DFT results

| Crystal | Symmetry | Functional | Bulk modulus [GPa] |
|---|---|---|---|
| CaMgSi3 | Pmn21 | PET-MAD-S 1.6 (machine-learned potential) | 52 |
| SrSi<sub>4</sub>O<sub>9</sub> | P-6c2, No. 188 | rigid-ion Morse (force field) | 120 |
| Al<sub>5</sub>N<sub>2</sub>PAs<sub>2</sub> | Cm, No. 8 | PET-OMat-S (machine-learned potential) | 97 |
| KGaSnSeS3 | P1 | SevenNet-l3i5 (machine-learned potential) | 15 |